Calculated properties

| Crystal | Symmetry | System | Functional | Remark | Result |
|---|---|---|---|---|---|
| TiVO4 | I41md | (100) surface, 9.7 Å slab | r2SCAN+D3(BJ) | - | net magnetization 0.17 μ_B/atom |
| Fe (elemental iron) | - | (0001) film, around 8 angstroms thick, outermost iron swapped out for nickel | MS0 | - | workfunction 4.66 eV |
| TiSbTe | Immm | (100) surface, 11.1 Å film | HISS | - | workfunction 4.53 eV |
| ordered GaAs0.8Sb0.2 | I-4 | (100) surface, 18.2 Å slab | sX-LDA | - | E_vac − E_CBM 3.74 eV |
| ZrAu2Al | Fm-3m | (110) surface, 9.3 Å slab | DFT (PBEsol) | - | density of electronic states g(E) within roughly 0.2 eV on either side of the Fermi level 0.641 states/eV per atom |
| PdCu4Sb | F-43m | platinum-for-copper substitution, 1 out of 16 | hybrid DFT (HSE06) | - | substitution energy -0.33 eV |
| Cr2Ru | Fd-3m | neutral antisite chromium on the ruthenium sublattice, 24-site supercell, μ_Cr at the Cr-rich limit | hybrid DFT (HSE06) | doubtful: it includes the strain energy of another functional's geometry | formation energy 4.70 eV |
| FeCo4PdPt5Cu | Pm | - | r2SCAN+rVV10 | - | net magnetization 1.14 μ_B/atom |
| CaLaCuTe3 | P21/m | - | DFT (PBEsol) | doubtful | directionally averaged hole effective mass (harmonic mean) 0.600 m0 |
| W3Pt | Pm-3n | - | DFT (r2SCAN) | - | unit-cell parameter a 5.014 Å; density 19.67 g/cc; avg. NN distance rNN 2.581 Å; average distance between W and its 14 nearest neighbours 2.913 Å |
| rhombohedral elemental antimony | R-3m | substitutional titanium impurity, 1 out of 32 | DFT (PBEsol) | - | density of electronic states g(E) within roughly 0.4 eV on either side of the Fermi level 0.450 states/eV per atom |
| Th2Al2C3 | Pnnm | (010) surface, 11.5 Å slab | r2SCAN+SOC | - | surface energy γ 2.12 J/m^2 |
| Mn3Au4 | I4/mmm | - | DFT (r2SCAN) | not the ground state | density of electronic states g(E) within roughly 0.2 eV on either side of the Fermi level 0.283 states/eV per atom; spin polarization near EF -5.78 %; modulus of rigidity (Hill average) 28.16 GPa; Young's modulus (Voigt–Reuss–Hill average) 78.22 GPa; C11 127.1 GPa; C12 123.3 GPa |
| CaMnF6 | C2/m | (010) surface, 11.4 Å film | DFT (r2SCAN) | - | net magnetization 0.38 μ_B/atom |
| Sr2Cu | C2/m | (010) surface, 4.3 Å slab | DFT (PBEsol) | doubtful | density of electronic states g(E) within roughly 0.2 eV on either side of the Fermi level 0.771 states/eV per atom |
| WRh3Al2 | P4/mmm | (101) surface, 11.0 Å slab | vdW-DF-cx | doubtful: it includes the strain energy of another functional's geometry | surface energy γ 2.98 J/m^2 |